otherwise clean AlSb(110), reaction C(CH3)3* → H* + CH2C(CH3)2(g) (β-hydride elimination; the group's β H atom goes to a surface Sb atom that is bonded to its site) at two bonded surface atoms (Al-C(CH3)3 and bare Sb), 1.61 nm² cell / r²SCAN+rVV10 / Bader charge of the reacting Sb atom at the transition state -1.15 e / Bader charge of the reacting Al atom at the transition state 1.92 e / Bader charge of the reacting H atom at the transition state -0.18 e